When the Ru-C pair (Ru on Cu's site and interstitial C) in cubic Cu in Fm-3m, no. 225 (supercell size: 108 sites) is calculated with RPBE on rescaled r²SCAN geometries (remark: not checked against measurements), the binding energy (of the most stable configuration found, positive if they attract) is 1.059 eV.